Computed values

Compound; Space group; Method; Remark; Result
AuRhIn₂; P4/mmm, tetragonal; r²SCAN; -; "theoretical density 12.23 g/cc; mean distance to the closest neighbouring atom 2.859 Å; a-axis length 4.649 Å; unit-cell parameter c 3.328 Å; average distance from the Au site to its 8 nearest neighbors 2.859 Å"
ilmenite-type NaNbO₃; R-3, rhombohedral; AM05; -; "average high-frequency dielectric constant 3.974; mean long-wavelength refractive index 1.993; refractive index difference n_e − n_o -0.426"
Gd₃ScO; Pm-3m, cubic; MACE-MPA-0 (machine-learned potential); not the ground state; cell volume per atom 24 Å³/atom
Ge₃Sn₃Se₂Te₄; C2/m, monoclinic; GGA-PBEsol; -; "Hill shear modulus 34.54 GPa; Young's modulus (Voigt–Reuss–Hill average) 84.40 GPa; Poisson's ratio (Voigt–Reuss–Hill average) 0.222; longitudinal wave speed c_L in a polycrystal 3.882 km s⁻¹; v_t (polycrystal) 2.322 km s⁻¹; Debye temperature from elastic constants 255.5 K"